formula	space group	system	method	remark	defect formation energy [eV]
4H-germanium	-	neutral point defect v_Ge (site 2 of 2), 32-atom cell, from the pure elements	GFN1-xTB (tight binding)	-	0.78
ordered Sn0.5Ge0.1Si0.4	Cm	neutral point defect v_Si (next to 3 Ge and 1 Sn), 30-atom cell, from the pure elements	GGA-PBEsol	-	-0.57
Al4C5Zr2	R-3m	neutral point defect v_Zr, 33-atom cell, from the pure elements	PET-MAD-S 1.6 (machine-learned potential)	-	8.56
AlSe	C2/m	neutral Se interstitial, 36-atom cell, Se-rich	DFT-LDA	doubtful: it includes the strain energy of another functional's geometry	-0.54
FeB-type titanium monosilicide	Pnma	neutral point defect v_Ti, 32-atom cell, Si-rich	r²SCAN	-	1.83
AgScSn	P31m	neutral point defect Sc_Sn (next to 6 Ag and 3 Sc), 27-atom cell, from the pure elements	DFT-LDA	doubtful: it includes the strain energy of another functional's geometry	1.88
YRu2Si2	I4/mmm	neutral Y vacancy, 25-atom cell, from the pure elements	rSCAN	doubtful: it includes the strain energy of another functional's geometry	5.11
AuBe5-type Cu5Lu	-	neutral point defect v_Lu, 24-atom cell, Cu-rich	GGA-PBE	-	2.14
Pb2AlNbO6	Pm	neutral Pb vacancy, 30-atom cell, from the pure elements	GGA-PBEsol	-	3.94
N8Nb4Ta3V	Cm	neutral point defect Va_Nb (site 2 of 4), 32-atom cell, from the pure elements	GGA-PBEsol	-	4.04
Si3GeO8	Cmmm	neutral Si vacancy (site 1 of 2), 24-atom cell, from the pure elements	GGA-PBE	-	13.44
ordered AgIn0.5Ga0.5Se2	C2	neutral point defect Se_In, under +2.4% of biaxial strain in the (110) plane, 32-atom cell, from the pure elements	GGA-PBEsol	-	2.62
vanadium disilicide	P3112	neutral point defect Va_Si, 27-atom cell, Si-rich	PET-OMat-S (machine-learned potential)	-	2.11
Cu2LiP2	I4/mmm	neutral point defect Cu_Li, 25-atom cell, from the pure elements	vdW-DF-C09	doubtful: it includes the strain energy of another functional's geometry	2.32
chalcopyrite-type zinc germanium diphosphide	-	neutral point defect Ge_Zn, 32-atom cell, from the pure elements	r²SCAN	doubtful	2.61
AlGaO3	R32	neutral point defect Al_Ga, 40-atom cell, from the pure elements	GGA-PBEsol	-	-2.92
Cd2O7Zn5	R3m	neutral point defect v_O (site 6 of 7), 42-atom cell, from the pure elements	r²SCAN	doubtful: it includes the strain energy of another functional's geometry	3.84
In4Al2PSb5	P3m1	neutral Al-on-In antisite (site 1 of 4), 36-atom cell, from the pure elements	MACE-MPA-0 (machine-learned potential)	-	-0.28
BaTiO3	Amm2	neutral O vacancy (next to 1 Ti), under -1.6% of biaxial strain in the (001) plane, 30-atom cell, from the pure elements	MACE-MPA-0 (machine-learned potential)	-	5.01
La5Sb3	P63/mcm	neutral H interstitial, 32-atom cell, La-rich	GGA-PBE	doubtful: it includes the strain energy of another functional's geometry	-1.08
Ti4In2CN	P-3m1	neutral In vacancy, 32-atom cell, from the pure elements	PET-OMat-S (machine-learned potential)	-	1.89
ordered Ta0.5Nb0.5Al3	C2/m	neutral point defect Nb_Al (next to 8 Al, 3 Nb and 1 Ta), 24-atom cell, from the pure elements	PET-OMat-S (machine-learned potential)	-	1.37
Al2C3Zr5	C2/m	neutral point defect C_Al, 30-atom cell, from the pure elements	GGA-PBEsol	-	3.33
rutile tin(IV) oxide	-	neutral point defect v_Sn, 24-atom cell, O-rich	GGA-PBE	doubtful: it includes the strain energy of another functional's geometry	6.84